With DFT (r2SCAN), we obtain for LaCm(PO4)2 (I-4m2) an electron density of states mass of 37 m_e, an effective density of conduction states at 300 K of 5.5e+21 per cm³, a distance to the next conduction band of its spin of 0.00 eV, a distance to the conduction bottom of the other spin of 0.81 eV, a hole mass of 11 m_e and a hole density of states mass of 12 m_e.
Calculations on Sc3ZnO (Cmcm) with DFT (r2SCAN) yield a permittivity at 633 nm (ε1) of -0.98 and a permittivity at 633 nm (ε2) of 13.
Calculations on Zr2MoIr (Fm-3m) with DFT (r2SCAN) yield a volume of 18 Å³/atom.
Calculations on CaAg5 (P6/mmm) with DFT (r2SCAN) yield an energy of formation of -0.2 eV/atom.